{"formula": "BaCaZr2O6", "sg": "P4/mmm", "case": "keeping the SrCaZr2O6 lattice", "xc": "DFT (LDA)", "electron band mass [m0]": 0.48}
{"formula": "SnSiGeO6", "sg": "P1", "case": "ε_biax = -4.5% in the (001) plane, all other strains zero", "xc": "r2SCAN+rVV10", "electron band mass [m0]": 0.44}
{"formula": "In2GeSiO7", "sg": "Cm", "xc": "DFT-r2SCAN", "electron band mass [m0]": 0.32}
{"formula": "ordered Sn0.5Ge0.5O2", "sg": "I4_1/a", "xc": "DFT-PBEsol", "electron band mass [m0]": 0.16}
{"formula": "CdSc4Te7", "sg": "P-3m1", "xc": "DFT-r2SCAN", "electron band mass [m0]": 2.25}
{"formula": "Na2TeCl3Br3", "sg": "R3m", "xc": "DFT-PBE", "electron band mass [m0]": 0.49}
{"formula": "BeSO4", "sg": "F-43m", "xc": "revPBE", "electron band mass [m0]": 0.45}
{"formula": "CsRbGe2I6", "sg": "Pm", "xc": "DFT (LDA)", "electron band mass [m0]": 0.46}
{"formula": "ordered Hf0.5Zr0.5O2", "sg": "P-4m2", "case": "-0.8% axial strain in the [110] direction", "xc": "WC", "electron band mass [m0]": 0.87}
{"formula": "rutile TiO2", "sg": "P4_2/mnm", "xc": "GFN1-xTB (tight binding)", "electron band mass [m0]": 1.15, "experiment": "TiO2 (anatase, I41/amd): electron mass 1 m_e (single crystal)"}
{"formula": "ZrS2", "sg": "Pca2_1", "xc": "DFT-PBE", "electron band mass [m0]": 0.77}
{"formula": "Mg2Cd2SeTe3", "sg": "Amm2", "xc": "DFT-r2SCAN", "electron band mass [m0]": 0.16}